Simulation summary

With HSE06+D3, we obtain for InGaTeS (Cm, No. 8) (Cm atomic arrangement with 50% mixed pairs) an energy per atom referenced to the Pm-ordered phase with 100% unlike pairs of 29.96 meV atom⁻¹.